DFT results

| Formula | Symmetry | System | Functional | c-axis lattice thermal conductivity at 250 K from the Boltzmann transport equation with r2SCAN [W m⁻¹ K⁻¹] |
|---|---|---|---|---|
| potassium tellurate(IV) | P$\bar{3}$ | temperature: 250 | r²SCAN | 0.86 |